Computed values

Task: estimate the PBEsol ΔSCF on r2SCAN+rVV10 geometries result for a surface Co atom (bonded to 7 Si, and to Se of the adsorbate; 0.5 Å below the adsorbate-free surface's top heavy atom) beside reacted H2Se (split into HSe (on Co and Si) and H (on Co)) on clean Si-Co-Si trilayer-terminated CoSi2(111) (coverage 0.91 per nm²) (remark: its lab check passed, but had no case like this; its calibration, in a metal, may not carry over; other products may be lower).
Answer: Fermi-referenced Co 2p3/2 XPS binding energy calibrated to a single measured peak 778.40 eV

Task: estimate the PBEsol ΔSCF on r2SCAN+rVV10 geometries result for a surface Co atom (bonded to 9 Co, and to Br of the adsorbate; 0.1 Å above the adsorbate-free surface's top heavy atom; one of 3 alike) beside reacted HBr (split into Br (on Co) and H (on Co)) on adsorbate-free Co (0001) facet (coverage 1.19 per nm²) (remark: its calibration, in a metal, may not carry over; other products may be lower; about the mean of a spin-split line).
Answer: Fermi-referenced Co 2p3/2 XPS binding energy calibrated to a single measured peak 778.14 eV